Calculated properties

When Si5C3 in P-43m is calculated with MEAM (force field), the volume is 13 Å3/atom.

We ran PBE+D3(BJ) on ordered W0.5Mo0.5SSe in P3m1 and found that its unit-cell parameter a is 3.214 Å and its unit cell dimension c is 12.40 Å.

When Si5C3Ge2 in I-4m2 is calculated with r2SCAN+rVV10 (remark: doubtful: it includes the strain energy of another functional's geometry), the E_form is 0.2 eV per atom.

We ran DFT (PBE) on the (110) ordered W0.25Mo0.75 surface in P4/mmm (film 6.7 angstroms in thickness) and found that its surface energy per unit area is 3.0 J/m².

When Hf2Ti2CN3 in R3m is calculated with PET-OMat-S (machine-learned potential), the Hill shear modulus is 156.6 GPa, the aggregate Young's modulus Y (VRH) is 388.5 GPa, the C11 is 454.9 GPa, the C12 is 145.9 GPa, the C13 is 152.2 GPa and the C33 is 437.3 GPa.

When the (100) surface of GeSiO4 in P-421m (6.5 Å film) is calculated with DFT (PBEsol), the ionization potential is 8.5 eV.

We ran DFT (PBEsol) on the (010) TaNbO5 surface in Cm (film 3.8 angstroms in thickness) and found that its EA is 4.0 eV.

We ran DFT (PBE) on the (010) Ag2PdO2 surface in Immm (film 11.4 angstroms in thickness) and found that its computed energy gap is 0.0 eV.